We ran r2SCAN+rVV10 with HSE06 band edges on Sr3GeO(100) on BaSnO3(110) and found that its valence offset (film less substrate) is 3.34 eV and its conduction offset (film less substrate) is 1.42 eV.